Computed values

Compound  Symmetry  Case  Functional  Remark  Specific surface energy [J/m^2]
MoSi15F64 (100) surface  P-43m  -  r2SCAN+rVV10  -  0.12
TaSi15B8P8  C2  (010) surface  r²SCAN  may be polar  1.58
SrReN3 (110) surface  C2/c  -  r²SCAN  -  0.59
ScNiB2 (201) surface  Pnma  spin-paired calculation  r²SCAN  -  2.29
Cd4ZnTe5 (120) surface  I-4  -  r2SCAN+rVV10  -  0.38
K2ZrTe3 (102) surface  P2_1/m  -  r²SCAN  -  0.26
ScMnGe (102) surface  Pnma  -  r²SCAN  -  1.61
Sc3In5 (111) surface  Cmmm  -  r²SCAN  -  1.00